Task: estimate the PBEsol result for CuZnAs (space group P6₃mc, No. 186).
Answer: elastic stiffness constant C33 100.7 GPa, elastic stiffness constant C44 17.33 GPa, ν_VRH 0.349, polycrystalline longitudinal sound velocity 4.277 km s⁻¹, shear sound speed (polycrystalline) 2.059 km s⁻¹ and elastic Debye temperature θD 265.2 K

Q: What does r2SCAN+rVV10 give for HfRuI6 (space group P-31m)?
A: The elastic stiffness constant C33 is 50.63 GPa, the elastic stiffness constant C44 is 7.45 GPa and the ν_VRH is 0.235.

Q: What does PBEsol give for CaAuGa₃ (space group I4mm, No. 107)?
A: The elastic stiffness constant C33 is 117.0 GPa, the elastic stiffness constant C44 is 28.41 GPa, the ν_VRH is 0.339, the polycrystalline longitudinal sound velocity is 3.708 km s⁻¹, the shear sound speed (polycrystalline) is 1.829 km s⁻¹ and the elastic Debye temperature θD is 226.9 K.

Task: estimate the PBEsol result for RbKGeF6 (space group P312).
Answer: elastic stiffness constant C33 17.85 GPa, elastic stiffness constant C44 8.19 GPa, ν_VRH 0.318, polycrystalline longitudinal sound velocity 3.176 km s⁻¹, shear sound speed (polycrystalline) 1.642 km s⁻¹ and elastic Debye temperature θD 204.8 K